compound & space group & system & theory & remark & result & experiment \\
\hline
Cu3Au-type PdCu3 & - & - & r2SCAN meta-GGA & - & unit cell dimension a 3.672 Å; mass density 9.963 g/cm3; ⟨d_NN⟩ 2.596 Å & a = 3.7 Å (L1_2 (AuCu3 type), composition approximate) \\
Hf3VCo4 & P4/mmm & (001) plane strained biaxially by -1% & DFT (PBEsol) & - & atomic volume 14.2 Å^3/atom & - \\
Mg2OS & I-42d & - & r2SCAN meta-GGA & - & enthalpy of formation -2.20 eV atom⁻¹ & - \\
Ca2TeF2 & P-3m1 & - & r2SCAN meta-GGA & - & theoretical min. direct gap 1.909 eV & - \\
Al5As4Sb & R-3m & - & PET-OMAD-S (machine-learned potential) & - & frequency of the lowest Γ-point optical mode (negative values denote imaginary frequencies) 50.80 1/cm & - \\
marcasite iron disulphide & - & +2.4% [010] uniaxial strain & optB88-vdW & doubtful & direction-averaged hole mass m_h (harmonic mean) 0.884 m₀ & - \\
Ca2Al3Ga5 & Pm & - & optPBE-vdW & - & enthalpy of formation -0.35 eV atom⁻¹ & - \\
ScGa2BN4 & R3m & - & mTASK & - & direction-averaged hole mass m_h (harmonic mean) 0.574 m₀ & - \\
PdCo2Pt5Ni2 & P2/m & -1% [100] uniaxial strain & r2SCAN meta-GGA & - & unit cell dimension a 4.564 Å; lattice constant b 2.715 Å; length of lattice vector c 11.05 Å; mass density 16.07 g/cm3; ⟨d_NN⟩ 2.617 Å; shortest Ni–neighbor distance in the first coordination shell 2.622 Å & - \\
ZrHfGaC & P3m1 & at the lattice parameters of ZrNbGaC & HSE06 hybrid DFT & - & DOS within ~0.4 eV of E_F 0.261 states/eV per atom & - \\
Ca4Ag3Ge & R-3m & pressure: 3 GPa & PET-MAD-S 1.6 (machine-learned potential) & - & atomic volume 23.0 Å^3/atom & - \\
MgZrPd2 & P6_3/mmc & - & optPBE-vdW & - & bulk modulus B 118 GPa & - \\